Calculated properties

bare Ru(0001) vs. methylated amorphous SiO$_2$ standing in for SiOCH, σ(Si-CH$_3$) = 2.8 nm⁻², σ(OH) = 1.4 nm⁻², initial uptake of (1-ethyl-1,4-cyclohexadiene)(ethylbenzene)ruthenium after the inhibitor bis(dimethylamino)dimethylsilane (100 Pa; a layer with a one-molecule gap in each cell wherever it stays, which leaves SiOCH with none), precursor at 10 Pa by transition-state theory on r2SCAN+rVV10 (no better than guessing on published processes) (remark: this method missed its lab check on sticking probabilities; first steps on ideal surfaces, not a film's selectivity; one patch of a glass that a learned potential made; the limits are for a further step that takes 1 s or no time; the slab may have a lower form; this approach missed its lab check on selectivity; uptake on Ru(0001) is rough; uptake on SiOCH may be too low) -> lower limit of log10 of the uptake rate on Ru(0001) over that on SiOCH (150 °C) 11.9, lower limit of log10 of the uptake rate on Ru(0001) over that on SiOCH (250 °C) 8.8, lower limit of log10 of the uptake rate on Ru(0001) over that on SiOCH (350 °C) 5.5, upper limit of log10 of the uptake rate on Ru(0001) over that on SiOCH (150 °C) 14.0, upper limit of log10 of the uptake rate on Ru(0001) over that on SiOCH (250 °C) 15.0, upper limit of log10 of the uptake rate on Ru(0001) over that on SiOCH (350 °C) 14.9